First-principles data

According to r2SCAN molecular dynamics, the recoil ejection of H2O from the surface of HF-modified (4.1 nm⁻²) reconstructed a-SiO2 surface with OH (single trajectory, 1.048 eV kick to the whole H2O along the outward normal, not covalently bound, H topmost, 1.45 nm² surface cell at 0 K) (remark: may be off, as the trajectory didn't conserve energy well; a learned potential made the glass) has a kinetic energy of the H2O centre-of-mass motion normal to the surface after 16.3 fs of 0.93 eV, a kinetic energy of the H2O centre-of-mass motion normal to the surface after 32.8 fs of 0.77 eV, a kinetic energy of the H2O centre-of-mass motion normal to the surface after 50.8 fs of 0.63 eV, a kinetic energy of the H2O centre-of-mass motion normal to the surface after 70.3 fs of 0.52 eV, a kinetic energy of the H2O centre-of-mass motion normal to the surface after 92.8 fs of 0.42 eV and a kinetic energy of the H2O centre-of-mass motion normal to the surface after 118.3 fs of 0.35 eV.